First-principles data

## Ti2SiGe in C2/m, (010) surface, 5.5 Å film
DFT-r2SCAN results
density of states within about 0.2 eV of the Fermi level: 0.859 states/eV per atom

## PtTiSi2 in Pmn2_1, No. 31, (100) surface plane, slab thickness = 7.1 Å
DFT-PBEsol results
density of states within about 0.2 eV of the Fermi level: 0.606 states/eV per atom

## B1 TaC, (110) surface plane, slab thickness = 9.4 Å
DFT-PBEsol results
density of states within about 0.2 eV of the Fermi level: 0.368 states/eV per atom

## rock-salt InN in Fm-3m, No. 225, (001) surface plane, slab thickness = 4.7 Å
DFT-PBE results
density of states within about 0.2 eV of the Fermi level: 0.101 states/eV per atom

## NbHfC2 in P4/mmm, No. 123, (110) surface plane, slab thickness = 9.1 Å
DFT (LDA) results
density of states within about 0.2 eV of the Fermi level: 0.238 states/eV per atom

## Sr in Im-3m, No. 229, (001) surface plane, slab thickness = 21.0 Å
DFT-PBEsol results
remark: doubtful
density of states within about 0.2 eV of the Fermi level: 1.305 states/eV per atom

## AlGaAu in R-3m, No. 166, (11-20) surface plane, slab thickness = 4.3 Å
DFT-PBE results
remark: doubtful
density of states within about 0.2 eV of the Fermi level: 0.470 states/eV per atom

## ZnAgTi2 in P4/mmm, No. 123, (110) surface plane, slab thickness = 4.0 Å
DFT-PBEsol results
density of states within about 0.2 eV of the Fermi level: 1.261 states/eV per atom
spin polarisation near the Fermi level: -3.38 %
largest spin moment on one atom: 0.820 μB

## tetragonal WSi2 in I4/mmm, No. 139, (110) surface plane, slab thickness = 6.9 Å
DFT-PBE results
density of states within about 0.2 eV of the Fermi level: 0.723 states/eV per atom

## CdSnP2 in R3m
DFT-PBE results
density of states within about 0.2 eV of the Fermi level: 0.142 states/eV per atom

## Ag2Th in P6/mmm, No. 191, (11-20) surface plane, slab thickness = 4.8 Å
DFT-r2SCAN results
density of states within about 0.2 eV of the Fermi level: 1.062 states/eV per atom

## PdCoSi2 in P2_1, No. 4, (001) surface plane, slab thickness = 4.7 Å
DFT-PBE results
density of states within about 0.2 eV of the Fermi level: 0.559 states/eV per atom